First-principles data

Crystal, Space group, System, Method, Remark, Result
amorphous Al2O3 with 7.2 F per nm², -, "inhibitor layer of (dimethylamino)trimethylsilane (bound by SiMe3(NMe2) → SiMe3(NMe2)*), 1.11 nm² cell", HSE06-D3(BJ)//r2SCAN+rVV10, r2SCAN+rVV10 missed its lab check on layers' densities and losses; one more molecule would fit; one patch of a glass that a learned potential made; the slab has a lower form, "saturation density of molecules, until sites are exhausted or further molecules bind over 0.5 eV more weakly than the first 0.9 molecules per nm²"
substitutional H on an O site (H_O) in low-density amorphous InGaZnO4 (5.24 g/cm³), -, "q = -1, d(H–Ga) = 1.59 Å, d(H–Zn) = 1.91 Å, d_min(H···O) = 2.64 Å", r²SCAN, a learned potential made the glass; this method's wavenumbers just missed their lab check, top harmonic frequency among the H vibrations 1780 cm^-1; net Bader charge of H -0.45 e
atomic C adlayer on Si-terminated C54-TiSi2(111), -, 1.36 nm² surface supercell, rev-vdW-DF2, not checked against measurements; lies above a mixture of thinner and denser layers in rev-vdW-DF2, "average formation energy per adsorbate at a coverage of 2.2 nm⁻², relative to gas-phase CH4 and H2 1.58 eV"
Ge–O bond cleavage in Ge(OH)3-OSiH3 (a cluster model of SiGe oxide) by HCl in aqueous solution, -, "3 additional explicit water molecules, 1 M preassociated etchant, associative pathway", LC-ωPBE-D3(BJ)/SMD//B3LYP-D4, this method missed its lab check, "activation free energy at 25 °C (largest rise from the reactants or any earlier minimum) 37.5 kJ/mol; log₁₀(k_TST/s⁻¹) per bond (25 °C, [preassociated etchant] = 1 M) 6.2"
"Zr(NMe2)4 adsorbed on TiN(111), with a full layer of O in the places of the next N", -, "coverage 0.68 per nm², reacted: split into ZrC6H18N3 (on O) and C2H6N (on Ti), 1 Zr-N bond opened", vdW-DF2, not checked against measurements; an idealized termination; other products may be lower, "reactive chemisorption energy, gas-phase reference (negative = exothermic) -3.02 eV"
"O vacancy (V_O) in an MIM stack of amorphous HfO2 with TaN(001) electrodes, 4.8 more O atoms/nm²", -, "4.1 angstrom from the electrode's outer atomic plane at interface no. 1, inside non-crystalline HfO2, bonding partners 3 Hf, 8.0×10¹³ per square centimetre", LAK, one site in one model; includes a wider rearrangement of the stack; only its sign was checked against measurements, "change in electron barrier height, ΔΦB,n (positive = higher EWF) -0.26 eV"
oxygen vacancy in amorphous indium–gallium–zinc oxide (In:Ga:Zn atomic ratio 1:4:1), -, "sample #5, 174 atoms", DD-PBE0, a learned potential made the glass; not checked against measurements; the highest saddle's energy is only estimated, "long-range migration barrier from the lowest-energy site, charge state +2 1.71 eV"
gaseous Ta(SH)2⁻, -, "triplet, anion of: bis(sulfanyl)tantalum", B2GP-PLYP-D3(BJ)//ωB97X-D3(BJ), "the singlet is spin-contaminated, so the true gap is probably about twice this; a ground state's spin is unsure", singlet–triplet electronic energy gap (ES − ET) 0.18 eV
amorphous HfO2 with 6.7 OH per 100 Å² of surface, -, "reaction O-H* + MoO2Cl2 → O-MoO2Cl* + HCl at a full inhibitor layer of aniline (bound by aniline + OH* → C6H6N* + H2O; 4.2 per nm²), less one molecule per cell,, 1.19 nm² surface unit cell", rev-vdW-DF2//r2SCAN+rVV10, not checked against measurements; a higher saddle may lie on the way; one patch of a glass that a learned potential made, "saddle-point energy relative to the isolated reactants 0.16 eV; activation energy from the adsorbed state 1.03 eV; ΔE‡ shift of the TS level by the inhibitor (inhibited − uninhibited, best site on each) 0.96 eV"
"EtSH adsorbed on Mo(110), with half a layer of O in threefold hollows (2×1)", -, 0.89 intact molecules per nm², rev-vdW-DF2, "not checked against measurements; at best metastable, as a reacted form is lower in r2SCAN+rVV10", "electronic adsorption energy ΔE_ads, exothermic negative -1.11 eV"
"vacancy-compensated Gd-doped Pca2₁ ZrO2, Gd on 12.5% of cation sites and vacancies on 3.12% of O sites", -, "(111) film, 0% epitaxial strain, one Zr28Gd4O62 SQS supercell", LDA, not checked against measurements; a more distorted form of the stress-free polar phase is lower, unit-cell parameter a 5.224 angstrom; b-axis lattice parameter 5.070 angstrom; unit-cell parameter c 5.123 angstrom
"bare NiSi(010), in the setting Pnma, whose b is the shortest axis", -, "surface Si atom (bonded to 4 Ni and Si, and to O of the adsorbate; 0.1 Å above the adsorbate-free surface's top heavy atom; one of 2 alike) beside intact adsorbed Mo(CO)6, coverage 0.89 per nm²", RPBE ΔSCF on r2SCAN+rVV10 geometries, "its lab check passed, but had no case like this; the thin slab distorts; the surface is metastable, as it has a lower form; at best metastable, as a reacted form is lower; a bond of the surface opens", Si 2p3/2 core-electron binding energy (CEBE) from EF on a scale anchored to one measured line 99.89 eV; Si 2p3/2 BE shift from the substrate signal 0.21 eV
iridium(IV) oxide, "P4_2/mnm, No. 136", ruthenium interstitial migration, r²SCAN, -, Bader charge of Ru in the lowest-energy configuration 1.34 e; magnetic moment of Ru in the lowest-energy state 0.0 μ_B; relaxation volume in the lowest-energy state 13.1 Å^3; d_min(Ru-O) in the lowest-energy configuration 1.99 angstrom; d_min(Ru-Ir) in the lowest-energy configuration 2.44 angstrom
an adlayer of CH on Al/Sc-terminated Al3Sc(111), -, 1.16 nm² cell, r2SCAN+rVV10//rev-vdW-DF2, "not checked against measurements; the surface itself rearranges; lies above a mixture of thinner and denser layers in rev-vdW-DF2; may be too high, as it was run without spin", "average formation energy per adsorbate at a coverage of 6.9 nm⁻², relative to gas-phase CH4 and H2 1.28 eV"
Zn at the hcp Ru Σ13 (31-40)[0001] symmetric tilt boundary, -, "substitutional at a Ru site 0.9 Å from the GB plane, one solute per 0.83 nm²", r²SCAN, this method missed its lab check, "solute segregation energy, referenced to a substitutional site in bulk Ru (negative values favour segregation) -0.69 eV"
HfO2/SiO2/Si(001), -, O atom (bonded to 2 Si at 1.59 to 1.65 Å with an angle of 157°; 2.5 Å from the defect's centre; at the Si/SiO2 interface at the channel's upper face) at interstitial H (charge +1; 0.7 Å into the Si from the Si/SiO2 interface at the channel's upper face) in a stack, r2SCAN ΔSCF on HSE06 geometries, atoms' shifts narrowly missed their lab check; one small model of the interface, O 1s binding energy shift with respect to the average peak position within the amorphous SiO2 on top of the channel without the defect -0.19 eV
uncovered W(100) substrate, -, "one impact of a neutral 15 eV He atom, normal incidence, impact parameters 1.18 Å to top-layer W and 1.37 Å to W at depth 1.5 Å, slab at 0 K, depth measured from the topmost host atom, positive inward", r2SCAN molecular dynamics, "one trajectory, not a mean", distance from the projectile to the nearest atom at 16.3 fs 1.62 angstrom; distance from the projectile to the nearest atom at 19.5 fs 1.49 angstrom; distance from the projectile to the nearest atom at 29 fs 1.26 angstrom; distance from the projectile to the nearest atom at 53.7 fs 1.29 angstrom; distance from the projectile to the nearest atom at 118.7 fs 1.71 angstrom; distance from the projectile to the nearest atom at 177.1 fs 1.61 angstrom
wurtzite aluminium nitride, -, "interstitial oxygen atom (O_i), neutral defects, 1 × 10²⁰ cm⁻³, directionally averaged", PBEsol (partly with r2SCAN force constants) + T-matrix and Boltzmann transport, the same calculation in r2SCAN missed its lab check, lattice thermal conductivity κL at 300 K with the defect modeled as a massless force-constant perturbation 197 W/m-K
rutile TiO2, -, "(101) film strained 50% of the way to the lattice of SnO2, space group P1, the ideal rutile cell's axes", LDA, not checked against measurements; its symmetry isn't settled; undoped rutile TiO2 comes out much too soft, mean polar off-centring of titanium along the a axis 0.001 angstrom; polar displacement parallel to b averaged over titanium sites 0.000 angstrom; mean polar off-centring of titanium along the c axis 0.001 angstrom; point-charge polarization with formal ionic charges 0.3 μC/cm²
Rh2Si, "Pnma, No. 62", Si_Rh–V_Rh defect complex, r²SCAN, this method missed its lab check on diffusion in compounds, "effective energy of formation of the defect at 300 °C, stoichiometric crystal 3.82 eV"
P-3m1 Pt2Al3(01-12) with one adsorbed C atom per cell, -, surface cell area 151 Å², LAK + Boltzmann transport, the same calculation in r2SCAN missed its lab check on pure metals, "non-specularity 1 − p of electron scattering (0 if specular) 0.847; Δρ·d per surface, thick-film limit, averaged over current directions 24.69 μΩ cm nm; surface-scattering contribution to the resistivity–thickness product per surface, thick-film limit, current along [2-1-10] 20.34 μΩ cm nm; surface-scattering contribution to the resistivity–thickness product per surface, thick-film limit, current along [01-1-1] 29.02 μΩ cm nm; diffuse scattering cross-section per defect, σ_diff 48.6 Å²; added resistivity × thickness versus the clean surface, scaled to one defect per nm² 14.16 μΩ cm nm"
gas-phase reaction Ti(MeCp)(OiPr)3 → Ti(MeCp)(OH)(OiPr)2 + propene, -, -, transition-state theory on ωB97M(2)//PBE0-D3(BJ), not checked against measurements, "log10 of the first-order rate coefficient at the high-pressure limit, in s⁻¹, at 200 °C -14.2; log10 of the first-order rate coefficient at the high-pressure limit, in s⁻¹, at 300 °C -9.4; log10 of the first-order rate coefficient at the high-pressure limit, in s⁻¹, at 400 °C -6.0"
gas-phase GaH(NH3) fragmenting into Ga(NH3) and atomic hydrogen, -, -, B2GP-PLYP-D3(BJ)//ωB97X-D3(BJ), not checked against measurements, dissociation energy at 0 K 2.75 eV
"breaking of the Si-Ge bond in a cluster model of SiGe, Si(GeH3)(OH)2-GeH3, on reaction with OH⁻ in the aqueous phase", -, "3 additional explicit H₂O, etchant at 1 mol L⁻¹, associative reaction path", ωB97M-V/SMD//B3LYP-D4, this method missed its lab check, electronic energy ΔE of the product complex referenced to the free reactants -170.2 kJ/mol
beta-trisilicon tetranitride, -, "iron-for-silicon substitution (Fe_Si), q = +1, S = 5/2, approximate Cs symmetry", PBEsol on HSE06 geometries, a state with opposed spins is lower; not HSE06's ground state; not a gapped ground state in this method, total iron spin population 3.08 electrons; total nitrogen spin population 1.78 electrons; total silicon spin population 0.13 electrons
"tetragonal (P42/nmc) ZrO2 co-doped with Gd on 6.25% and Ge on 3.12% of the cation sites, with compensating vacancies on 1.56% of the O sites", -, "no applied stress, one SQS realization with cell contents Zr29Gd2GeO63", PBEsol, the same calculation in r2SCAN+rVV10 missed its lab check, "one third of the trace of the static dielectric tensor at fixed strain 37.0; smallest principal component of the clamped static dielectric tensor 23.5; middle principal static relative permittivity at fixed strain 41.3; ε_max^S (static, largest principal value) 46.1"
a-Ga-Zn-O (cation ratio Ga:Zn = 1:1), -, "O vacancy holding one H (charge 0; as H on metal; the missing O was bonded to 1 Ga and 2 Zn; nearest metals Zn at 1.5 Å, Zn at 2.1 Å, Ga at 2.7 Å, Ga at 3.0 Å and Ga at 3.4 Å)", r²SCAN, not checked against measurements; a learned potential made the glass; this form is never the stable one in HSE06, "RMS field spread σB of the whole In, Ga and H EPR hyperfine pattern about its center of gravity 66.5 mT; rms EPR linewidth ΔB_rms (whole pattern, In, Ga and H hyperfine structure, top-contributing nucleus left out) 3.3 mT; fractional spin participation ratio in a supercell of approximately 160 atoms 0.041"
MoP, P-6m2, "H trapped at a vacancy of P, H next to 3 Mo and 1 P", r2SCAN+rVV10 on rescaled r2SCAN geometries, not checked against measurements, "binding energy of interstitial hydrogen to the vacancy excluding ZPE (positive for attraction) 0.82 eV; energy released when the vacancy captures an interstitial H atom (positive if exothermic, with r²SCAN zero-point correction) 0.90 eV"
"amorphous mixed oxide of indium, gallium and zinc in the atomic proportions 3:1:1", -, "O atom (neighbours Ga at 1.88 Å (which has 4 O), Zn at 2.17 Å (4 O), In at 2.20 Å (6 O), In at 2.23 Å (5 O); 2.69 Å from the defect) at an O vacancy (charge +2; the missing O was bonded to 3 In and 1 Ga; nearest metals Ga at 2.1 Å, In at 2.5 Å, In at 2.5 Å, In at 2.7 Å and In at 3.3 Å)", LAK ΔSCF on r2SCAN geometries, "not checked against measurements; a learned potential made the glass; without the cell's charged background, about 0.2 eV higher per unit of positive charge", XPS chemical shift ΔEb of the O 1s level relative to its mean in the defect-free film 0.59 eV
CH3NCH2 adsorbate on the mixed molybdenum/nitrogen termination of beta-Mo2N(001), -, -, rev-vdW-DF2, -, "d_min(C–Mo), adsorbate C to surface Mo 2.25 angstrom; d_min(H–Mo), adsorbate H to surface Mo 2.11 angstrom; d_min(N–Mo), adsorbate N to surface Mo 2.20 angstrom; longest C-H bond length in the adsorbate 1.16 angstrom; longest C-N bond length in the adsorbate 1.47 angstrom"
antipolar Pbca-Hf0.5Zr0.5O2 with 3.12% of the host cations replaced by magnesium and 1.56% of the oxygen sites left vacant to compensate, -, "-2% biaxial strain relative to the polar phase's (001) plane, lowest-energy orientation for this phase, one Zr16Hf15MgO63 SQS cell", r2SCAN+rVV10, -, ECN(O) 3.4; mean O bond length 2.135 angstrom
"amorphous mixed oxide of indium, gallium and zinc in the atomic proportions 2:1:2", -, "Zn atom (neighbours O at 1.93, 1.97, 2.04 and 2.04 Å; nearest metal Zn at 2.97 Å; 3.81 Å from the defect) at an O vacancy (charge +2; the missing O was bonded to 2 Ga and 1 Zn; nearest metals Zn at 2.1 Å, Ga at 2.3 Å, Ga at 2.8 Å, Zn at 3.1 Å and In at 3.1 Å)", LAK on r2SCAN geometries, such values missed their lab check; a learned potential made the glass, ⁶⁷Zn NQCC (C_Q) -18.6 MHz; η (EFG) 0.33